r²SCAN run on Ag₂AuPt in P4mm finished: length of lattice vector a = 2.845 Å, lattice constant c = 8.252 Å, ρ = 15.11 g/cm^3, mean NN distance = 2.844 Å